Calculated properties

We ran rMS-RPBEl on BaPd4Bi2 [P42/mnm] and found that its mean density of states in a window of roughly ±0.4 eV centred on E_F is 0.559 states/eV per atom.